When TiSiC2 in No. 115 is calculated with HSE06, the calculated lowest direct band-gap energy E_dir is 1.621 eV.
We ran GLLB-SC on InGa2P3 in No. 156 and found that its calculated lowest direct band-gap energy E_dir is 1.866 eV.
We ran optB88-vdW on Na4MoWO8 in F-43m (-1.2% uniaxial strain along [110]) and found that its calculated lowest direct band-gap energy E_dir is 4.519 eV.
We ran rSCAN on TaVMoO8 in Cm and found that its calculated lowest direct band-gap energy E_dir is 1.796 eV.
We ran WC on ScIn2AlO6 in No. 146 (on the lattice of ScGa2AlO6) and found that its calculated lowest direct band-gap energy E_dir is 3.540 eV.
We ran HSE06 on La4N2S3 in No. 58 and found that its calculated lowest direct band-gap energy E_dir is 2.544 eV.
We ran LDA on AlAsO4 in I-4 (on the lattice of AlPO4) and found that its calculated lowest direct band-gap energy E_dir is 4.701 eV.
When Mo2SSe3 in No. 156 is calculated with GW (G0W0 from PBE), the calculated lowest direct band-gap energy E_dir is 1.601 eV.